HSE06 predicts that zinc at the germanium position (Zn$_{\mathrm{Ge}}$) in α-GeSe in #62 has a distance from the Zn atom to its nearest neighbour, Se (charge 0) of 2.38 Å, a displacement of the Zn atom from the lattice site (charge 0) of 0.82 Å, a distance from the Zn atom to its nearest neighbour, Se (charge -2) of 2.60 Å and a displacement of the Zn atom from the lattice site (charge -2) of 0.43 Å.

r2SCAN+rVV10 predicts that zinc in an interstitial position (Zn$_{\mathrm{i}}$) in 2H-WSe$_{2}$ has a distance from the Zn atom to its nearest neighbour, Se (charge 0) of 2.58 Å.

HSE06 predicts that zinc in an interstitial position (Zn$_{\mathrm{i}}$) in As$_{2}$Se$_{3}$ in #12 has a distance from the Zn atom to its nearest neighbour, Se (charge +2) of 2.63 Å and a distance from the Zn atom to its nearest neighbour, As (charge 0) of 2.41 Å.

HSE06 predicts that Mo-substitutional Zn in freestanding ML 2H-MoSe$_{2}$ (remark: such sites, shapes and spins missed their lab check) has a distance from the Zn atom to its nearest neighbour, Se (charge +1) of 2.45 Å, a Bader charge of the Zn atom (charge +1) of 0.82 e, a distance from the Zn atom to its nearest neighbour, Se (charge 0) of 2.62 Å, a Bader charge of the Zn atom (charge 0) of 0.86 e, a net spin moment (charge -1) of 3 μB and a distance from the Zn atom to its nearest neighbour, Se (charge -1) of 2.61 Å.